Calculated properties

Calculations on NpAu2Si2 [I4/mmm] with DFT-PBEsol yield a net magnetic moment of 0.79 μB/atom.
Calculations on CoPtPdNi [I-4m2] with SOGGA yield a net magnetic moment of 0.81 μB/atom.
Calculations on the tetragonal Al2 Co3 Mg1(110) surface [P4/mmm] (6.1 Å thick film) with DFT (LDA) yield a net magnetic moment of 0.21 μB/atom.
Calculations on cubic holmium antimonide [Fm-3m] with DFT (LDA) yield a net magnetic moment of 1.87 μB/atom.
Calculations on cubic Co1 Ga1 Hg1 Rh1 [F-43m] with DFT-r2SCAN yield a net magnetic moment of 0.38 μB/atom.
With DFT-r2SCAN, we obtain for rhombohedral Cs1 S2 Tm1 [R-3m] a net magnetic moment of 0.50 μB/atom.
Calculations on the monoclinic Fe3 Mn2 Ni2(100) surface [C2/m] (9.9 Å thick film) with DFT-PBEsol (remark: not the ground state; doubtful) yield a net magnetic moment of 0.75 μB/atom.
With PBEsol+SOC, we obtain for SrAgCrTe3 [P21/m] a net magnetic moment of 0.50 μB/atom.
Calculations on a thin (110)-oriented layer of Co2 Ir3 W1 (around 8 Å in thickness, indices relative to the ordered structure's axes, outermost Co exchanged for Ni) with DFT-HSE06 yield a net magnetic moment of 0.70 μB/atom.
Calculations on the tetragonal N2 Te1 U2(101) surface [I4/mmm] (11.0 Å thick film) with HISS yield a net magnetic moment of 0.80 μB/atom.
With BEEF-vdW, we obtain for a thin (010)-oriented layer of F4 Ni1 Sr1 (around 7 Å in thickness, indices relative to the ordered structure's axes) (remark: not the ground state) a net magnetic moment of 0.33 μB/atom.
Calculations on the rhombohedral O3 Sc1 V1(11-20) surface [R-3] (5.1 Å thick film) with HISS yield a net magnetic moment of 0.40 μB/atom.